Simulation summary

PdAg₁₂Au₃ (P4/mmm) by r²SCAN → resistivity × MFP, worst axis 12.4 ×10⁻¹⁶ Ω m²
TiTa₆W₅ (Immm) by r²SCAN → resistivity × MFP, worst axis 9.91 ×10⁻¹⁶ Ω m²